Simulation summary

With HSE06 hybrid DFT, we obtain for substitutional Ge on the Se site in zinc-blende beryllium selenide (F-43m) (1 in 27) (remark: doubtful: it includes the strain energy of another functional's geometry) a substitutional energy of 5.1 eV.
With r²SCAN+SOC, we obtain for the (110) face of Ti₃Ir₂Pd (P4/mmm) (8.1 Å film) a work function of 4.0 eV.
Calculations on SrSiBi2O8 (P-3) with HSE06 hybrid DFT yield a direction-averaged hole mass mh (harmonic mean) of 2.297 m_0.
Calculations on the (010) face of Hf₂N₂Se (Immm) (12.3 Å film) with HISS yield a theoretical min. direct gap of 3.865 eV.
With HSE06 hybrid DFT, we obtain for LaAuAs (P6₃/mmc) (remark: doubtful: it includes the strain energy of another functional's geometry) a heat of formation of -1.1 eV per atom.
Calculations on RhCo₄ (P-6m2) with GGA-PBEsol yield an elastic tensor component C13 of 131.9 GPa, an elastic tensor component C33 of 457.0 GPa, an elastic tensor component C44 of 104.8 GPa, a maximum atom-resolved spin moment of 1.846 μB and a ν_VRH of 0.285.
Calculations on the (010) surface of Fe5Si (Cmmm) (17.7 Å film) with r2SCAN meta-GGA yield a mean density of states in a window of roughly ±0.2 eV centred on EF of 0.688 states/eV per atom, an electron spin polarization in an energy window around EF of -48.48 % and a maximum atom-resolved spin moment of 2.955 μB.
With r²SCAN+rVV10, we obtain for the (10-10) face of Sc₄PtNi₂Au (R-3m) (6.6 Å film) a work function of 3.5 eV.
Calculations on substitutional Ta on the Ti site in CaTiGeO₅ (C2/c) (1 in 4) with SOGGA11 (remark: doubtful) yield a total spin moment ms of the cell of 0.028 μB and a maximum atom-resolved spin moment of 0.011 μB.
With HSE06 hybrid DFT, we obtain for KGeVCl₆ (P312) a theoretical energy band gap of 2.2 eV.
Calculations on the (110) face of AgSnCrSe₃ (Cmcm) (10.8 Å film) with HSEsol yield a maximum atom-resolved spin moment of 3.176 μB.
With DFT-LDA, we obtain for the (100) face of Rb₂HgGeSe₄ (I-4) (3.9 Å film) an electron affinity of 4.0 eV.
Calculations on the (100) face of ZrIn₃ (I4/mmm) (6.3 Å film) with HSE06 hybrid DFT yield a theoretical energy band gap of 0.0 eV.
Calculations on ZrW2MoSe3S5 (Pm) with rev-vdW-DF2 yield a heat of formation of -0.9 eV per atom.
With DFT-LDA, we obtain for the (100) face of Pt₄Ni₄Ga (I4/mmm) (7.8 Å film) a theoretical energy band gap of 0.0 eV.
Calculations on substitutional P on the As site (next to 4 In) in In₇GaAs₈ (I-4m2) (1 in 16) with HSE06 hybrid DFT (remark: doubtful: it includes the strain energy of another functional's geometry) yield a substitutional energy of 0.1 eV.
With HSE06 hybrid DFT, we obtain for CaCuIn (P-62m) a mean density of states in a window of roughly ±0.2 eV centred on EF of 0.427 states/eV per atom.
Calculations on a neutral S-on-W antisite defect (site 2 of 2) in Ta₂W₂S₃Se₅ (P3m1) (36-atom cell, from the pure elements) with PET-OMat-S (machine-learned potential) (remark: doubtful: it includes the strain energy of another functional's geometry) yield a defect formation energy of 4.7 eV.
With HSE06 hybrid DFT, we obtain for the (100) face of MgMnSi (P4/nmm) (5.7 Å film) a theoretical energy band gap of 0.0 eV.
With HSE06 hybrid DFT, we obtain for S substituting for As (site 1 of 5) in In5GaAs5Sb (Cm) (1 in 15) a theoretical widest gap in the density of states around EF of 0.242 eV and a theoretical HOMO-LUMO energy gap ΔEHL of 0.000 eV.
With Stillinger-Weber (force field), we obtain for HgZn₃Se₄ (P3m1) a volume per atom of 24 A^3/atom.
With HSE06 hybrid DFT, we obtain for substitutional Se on the P site (site 2 of 2) in Ga₄NP₂As (Cm) (1 in 8) a substitutional energy of 0.3 eV.
Calculations on Cs₂PdH₆ (Fm-3m) with PBEsol+DMFT yield a theoretical energy band gap of 3.4 eV.
Calculations on a neutral Cu-on-Zn antisite (next to 4 Ir and 8 Zn) in Ir2CuZn5 (I4/mmm) (32-atom cell, from the pure elements) with r2SCAN meta-GGA yield a defect formation energy of 0.0 eV.
With r2SCAN meta-GGA, we obtain for the (001) face of K₂CdGeSe₄ (I-42m) (16.9 Å film) an E_vac − E_VBM of 5.5 eV.
Calculations on Ta substituting for Hf in Hf2NbMo3 (R-3m) (1 in 8) with SevenNet-l3i5 (machine-learned potential) yield a substitutional energy of 0.5 eV.
With HSE03, we obtain for V₂WSi₆ (C222) a mean density of states in a window of roughly ±0.4 eV centred on EF of 0.313 states/eV per atom.
With GGA-PBEsol, we obtain for the (100) face of UAsS (P4/nmm) (3.8 Å film) a mean density of states in a window of roughly ±0.2 eV centred on EF of 1.890 states/eV per atom, an electron spin polarization in an energy window around EF of 93.56 % and a maximum atom-resolved spin moment of 1.054 μB.
With GGA-PBEsol, we obtain for the (100) face of SrMg₄ (I4/m) (10.8 Å film) an average nearest-neighbor distance of 3.113 Å, a separation of the film's two opposite outermost atomic planes of 9.239 Å and a shortest interatomic distance of 2.905 Å.
With HSE06 hybrid DFT, we obtain for Co₃Ni₂Ag₃ (Cmmm) (remark: doubtful: it includes the strain energy of another functional's geometry) a mixing energy relative to Ni₅Ag₃ and Co₅Ag₃ in the Cmmm structure of 39.85 meV atom⁻¹.
Calculations on the (11-20) face of LaZrSbO₆ (P312) (10.8 Å film) with GGA-PBEsol yield an E_surf of 1.2 J/m².
With AM05, we obtain for the (10-10) face of Mg₅Bi (P-62m) (19.2 Å film) (remark: doubtful: it includes the strain energy of another functional's geometry) an E_surf of 0.8 J/m².